Formula	Space group	Case	Theory	Remark	Result
RhSi	Pnma	He migration by the interstitial mechanism, on the way He takes a site of Si and pushes that atom out, in the fastest direction, along [010], under 1 bar of He, as if the solution stayed dilute and no compound formed	r2SCAN+rVV10 + harmonic transition-state theory on rescaled r2SCAN geometries and vibrations	not checked against measurements	log10 P (permeability in atoms/m/s, T = 100 °C) -48.8; log10 P (permeability in atoms/m/s, T = 400 °C) -19.9; log10 P (permeability in atoms/m/s, T = 800 °C) -6.4
splitting of adsorbed SiHF into adsorbed SiH and one fluorine adatom on the silicon-terminated (210) face of HfSi (axis lengths b < c < a)	-	-	r2SCAN+rVV10//rev-vdW-DF2	the same calculation in rev-vdW-DF2 missed its lab check	reaction barrier measured from the adsorbed reactant 0.17 eV
zincblende AlP	F-43m, no. 216	zinc in an interstitial position, charge state +2, free-carrier scattering neglected, defect concentration 1 × 10²⁰ cm⁻³	PBEsol (partly with r2SCAN force constants) + T-matrix and Boltzmann transport	the same calculation in r2SCAN missed its lab check on dopants that give free carriers; the defect's scattering is probably a little low	κ_lat at 300 K with defect-induced IFC changes alone (defect mass set to zero) 61.0 W m⁻¹ K⁻¹
cubic La2O3	-	tungsten replacing lanthanum, Wyckoff position 24d, coordinated by 6 O at an average distance of 2.45 Å	DFT-HSE06	a charge may not be stable	ZPL (h⁺ capture at q = +2) 3.27 eV; structural relaxation energy after a defect of charge +2 captures a hole 1.13 eV; mean phonon energy Eph for capture of a hole by the +2 charge state 72 meV; HR factor S, lower limit (h⁺ capture, charge state +2) 15.7; classical energy barrier for hole capture by multiphonon emission at charge +2 1.00 eV; free-to-bound emission peak (radiative hole capture, initial q = +2) 2.13 eV
Rh_Ti defect 1.1 Å beneath the Si/Ti-terminated (0001) surface of Ti5Si3	-	-	r2SCAN+rVV10 on rescaled rev-vdW-DF2 geometries	the same calculation in rev-vdW-DF2 missed its lab check on pure metals; the slab may have a lower magnetic state	energy to replace one titanium atom with rhodium using the elemental solids as reservoirs -0.22 eV; ΔE_seg (this site minus the equivalent site at 3.8 Å depth) -0.03 eV
transition state of the gas-phase protolysis NbH3Cp2 + CH3OH → NbH2(CH3O)Cp2 + H2	-	S = 0 pathway	ωB97X-D3(BJ)	-	H–H bond-forming distance 0.87 Å; Mayer bond order for the newly forming hydrogen–hydrogen bond 0.58
a-InGaZnO4 (low density, 5.53 g/cc)	-	Ga atom (bonded to 4 O; 2.26 Å from the defect) at interstitial H (charge +1; as a hydroxyl; nearest metals Ga at 2.3 Å, Zn at 2.3 Å, Zn at 2.7 Å, Ga at 2.8 Å and In at 3.0 Å)	LAK on r2SCAN geometries	such values missed their lab check; a learned potential made the glass	C_Q(⁷¹Ga) 21.2 MHz
amorphous Ga-Zn oxide (Ga:Zn = 1:1)	-	O atom (bonded to 2 Ga and 1 Zn; 3.19 Å from the defect) at an O vacancy (charge +2; the missing O was bonded to 2 Ga and 1 Zn; nearest metals Ga at 2.0 Å, Ga at 2.4 Å, Zn at 2.7 Å, Ga at 3.5 Å and Ga at 3.7 Å)	HSE06 on r2SCAN geometries	such values missed their lab check; a learned potential made the glass	oxygen-17 quadrupolar coupling C_Q 6.31 MHz
atomic Cu adsorbed on Al/Cu-terminated θ-CuAl2(101)	-	-	rev-vdW-DF2	this method missed its lab check	formation energy against Cu(s) 0.00 eV
bare m-HfO2(-111) surface	-	N atom (in C4H12HfN2; bonded to 2 C and Hf) of the adsorbed product of the step Hf(NMe2)3* → Hf(NMe2)2* + NMe2* (earlier: Hf(NMe2)4 dissociates at its bond to NMe2), areal coverage of 0.76 per square nanometer	HSE06 ΔSCF on r2SCAN+rVV10 geometries	its lab check passed, but had no case like this; the product may have lower forms	N 1s core-level binding energy (CLBE, from the surface's pre-adsorption vacuum level, aligned to one measured peak) 402.77 eV
OH on Ir(111) with 3.9 preadsorbed CO per nm²	-	A = 1.03 nm²	optB88-vdW//rev-vdW-DF2	the same calculation in rev-vdW-DF2 missed its lab check on clean surfaces	formation energy referenced to gas-phase H2O and H2 0.24 eV; shift in adsorption energy vs. the clean surface (positive if weaker) 0.07 eV
perovskite BaZrO3 with 1 Nb for Zr and 1 N for O in 8 formula units	-	lowest arrangement found, stress-free, space group P4, pseudocubic axes a ≤ b ≤ c	DFT (LDA)	the same calculation in PBEsol on the r2SCAN+rVV10 structure missed its lab check	optical relative permittivity parallel to a 5.09; ε∞ along b 5.09; ε^∞_cc 5.28
single Ta adatom on 1.5% biaxially tensile-strained Al(111)	-	-	RPBE	not checked against measurements; the adatom is metastable, as it's lower once it enters or rearranges the surface	Ea for hopping along the fast-diffusion direction 0.248 eV; barrier for replacement of a surface-layer atom by the adatom (exchange process) 0.096 eV
a-InGaZnO (In:Ga:Zn = 1:1:2)	-	H atom (neighbours Zn at 1.61 Å (which has 3 O), Ga at 1.76 Å (4 O); nearest O at 2.36 and 2.46 Å) at interstitial H (charge -1; as H on metal; nearest metals Zn at 1.6 Å, Ga at 1.8 Å, Zn at 2.9 Å, Ga at 3.0 Å and Ga at 3.3 Å)	LAK on r2SCAN geometries	such values missed their lab check, which had only other elements; a learned potential made the glass; usually not the lowest form at this charge; includes a lasting rearrangement of the glass	C_Q (e²qQ/h) of ²H 0.089 MHz; quadrupolar asymmetry parameter ηQ 0.13
InP	-	complex of antisite phosphorus on the indium sublattice and magnesium replacing indium, charge 0, spin 1/2, about C1 symmetry, nucleus: Mg with 4 P at 2.50 to 2.64 Å, part of the defect, 4.78 Å from the atom with the most spin	DFT-HSE06	the isotropic part lacks core polarization	principal value of A(²⁵Mg) with the lowest magnitude 0.28 MHz; ²⁵Mg principal hyperfine coupling constant of intermediate magnitude 0.35 MHz; magnesium-25 hyperfine interaction along the principal axis of strongest coupling 0.38 MHz
gas-phase protolysis Hf(N(CH3)2)3Cp + HI → Hf(N(CH3)2)3I + CpH	-	-	ωB97X-D3(BJ)	-	d(Hf-C) for the reacting bond of reactant 1 2.51 Å; MBO of the reacting Hf–C bond in reactant 1 1.60; Hf partial charge in the first reactant (Hirshfeld scheme) 0.63 e; length of the reacting H–I bond in the second reactant 1.61 Å; second-reactant Mayer bond order for the H–I bond that undergoes reaction 0.99